Computed values

Within r2SCAN, tetragonal WSi2 is found to have an average DOS within approximately ±0.2 eV of the Fermi level of 0.069 states/eV per atom and an E − E(P6222) of -73.34 meV/atom.